Calculated properties

According to RPBE on rescaled r2SCAN geometries, the Al-P complex formed by replacing two Cu atoms with one Al and one P in Cu (Fm-3m) (108-site supercell, 2.71 Å apart, on lattice sites 2.53 Å apart, sharing 4 host neighbours) (remark: the same calculation in r2SCAN missed its lab check on indium's pairs in Cu and Ag) has a pair binding energy (positive when binding is favorable) of -0.065 eV.
At the r2SCAN+rVV10 level, one Ni atom on free-standing monolayer h-BN with a four-atom hole (one N and its three neighbours) whose 6 rim atoms each carry one H (remark: this method missed its lab check; a lower state that displaces an atom of the sheet isn't counted) shows a binding energy at the most stable site, relative to the free atom (positive = bound) of 0.79 eV, a ΔE at the most stable site vs. bulk Ni of 4.06 eV and an energy at the global minimum site vs. adatom on the pristine sheet of -0.13 eV.
According to RPBE on r2SCAN+rVV10 geometries, single Li adatom on a free-standing pristine hexagonal SiO2 bilayer (remark: the same calculation in r2SCAN+rVV10 missed its lab check) has a binding energy at the most stable site, relative to the free atom (positive = bound) of 0.00 eV and a transition-state energy for penetration relative to the free atom of 0.60 eV.
According to HSE06+rVV10 on r2SCAN+rVV10 geometries, single Pt atom on suspended single-layer 1T-TiS2 with one V_S in the top face (remark: the same calculation in r2SCAN+rVV10 missed its lab check) has a binding energy at the most stable site, relative to the free atom (positive = bound) of 5.07 eV, a transition-state energy for penetration relative to the free atom of -3.01 eV, an energy at the global minimum site vs. adatom on the pristine sheet of -0.71 eV and an energy at the through-sheet saddle point with respect to an adatom on the defect-free sheet of 1.35 eV.
At the RPBE on r2SCAN+rVV10 geometries level, a lone Ir atom on free-standing graphene with a N–O alternately co-doped double vacancy (4 rim atoms substituted) (remark: the same calculation in r2SCAN+rVV10 missed its lab check) shows a binding energy at the most stable site, relative to the free atom (positive = bound) of 3.19 eV and an energy at the global minimum site vs. adatom on the pristine sheet of -2.54 eV.
According to rev-vdW-DF2 on r2SCAN+rVV10 geometries, Hf single atom + V_Se(top) in free-standing InSe monolayer (remark: the same calculation in r2SCAN+rVV10 missed its lab check; the atom pulls one of the sheet's from its place; a lower state that displaces an atom of the sheet isn't counted) has a binding energy at the most stable site, relative to the free atom (positive = bound) of 5.38 eV and an energy at the global minimum site vs. adatom on the pristine sheet of -0.63 eV.
According to HSE06-D3(BJ) on r2SCAN+rVV10 geometries, one P atom on free-standing monolayer h-BN with a single B vacancy (remark: barely checked against measurements) has a binding energy at the most stable site (relative to the free atom, positive if bound) of 11.06 eV and an energy relative to an adatom on the pristine sheet (at its deepest site) of -10.89 eV.
According to rev-vdW-DF2 on r2SCAN+rVV10 geometries, one Cs atom on free-standing graphene with a trivacancy (remark: the same calculation in r2SCAN+rVV10 missed its lab check) has a binding energy at the most stable site, relative to the free atom (positive = bound) of 2.72 eV, a transition-state energy for penetration relative to the free atom of 3.06 eV, an energy at the global minimum site vs. adatom on the pristine sheet of -1.19 eV and an energy at the through-sheet saddle point with respect to an adatom on the defect-free sheet of 4.59 eV.
At the RPBE on r2SCAN+rVV10 geometries level, one Pt atom on free-standing pristine monolayer 1H-WSe2 (remark: the same calculation in r2SCAN+rVV10 missed its lab check) shows a binding energy at the most stable site, relative to the free atom (positive = bound) of 1.74 eV and a transition-state energy for penetration relative to the free atom of 1.31 eV.
According to r2SCAN+rVV10 on rev-vdW-DF2 geometries, single Ta atom on S-deficient freestanding monolayer 1H-NbS2, one S atom removed from the top surface (remark: this method missed its lab check; noisy, as this method makes the sheet falsely magnetic) has a binding energy at the most stable site, relative to the free atom (positive = bound) of 7.32 eV, a transition-state energy for penetration relative to the free atom of -5.47 eV, an energy at the global minimum site vs. adatom on the pristine sheet of 0.10 eV and an energy at the through-sheet saddle point with respect to an adatom on the defect-free sheet of 1.96 eV.
At the RPBE-D3(0) on r2SCAN+rVV10 geometries level, a single H atom on a pristine freestanding h-BN monolayer (remark: barely checked against measurements) shows a binding energy at the most stable site (relative to the free atom, positive if bound) of 0.05 eV and an energy relative to ½ H2 (at its deepest site) of 2.23 eV.
At the RPBE on rescaled r2SCAN geometries level, the interstitial-substitutional N-S pair, with S replacing Al and displaced from the ideal lattice site, in Al (Fm-3m) (108-site supercell, 3.15 Å apart, sharing no host neighbours, N beside 4 Al, S beside 3 Al) (remark: not checked against measurements; takes r2SCAN's k-mesh correction, which is too large for this functional; may include binding to the vacancy beside S) shows a pair binding energy (positive when binding is favorable) of 0.386 eV.